TASK on r2SCAN geometries predicts that InGaZnO4 (R3m) with Ta on 11.1% of the Zn sites (1.4×10²¹ cm⁻³) (crystal with Ga and Zn in separate layers, periodic array of neutral dopants, at the undoped r2SCAN lattice, site symmetry m, no spin-orbit coupling) (remark: not checked against measurements; another form is close in energy, and other methods may prefer it) has a mean energy of the second-lowest majority-spin Ta d level in the conduction band (above the valence band edge) of 4.78 eV, a bottom of the second-lowest majority-spin Ta d level in the conduction band (above the valence band edge) of 4.63 eV, a top of the second-lowest majority-spin Ta d level in the conduction band (above the valence band edge) of 4.84 eV, a filling of the second-lowest majority-spin Ta d level in the conduction band of 1 % and a share on Ta of the second-lowest majority-spin Ta d level in the conduction band of 60 %.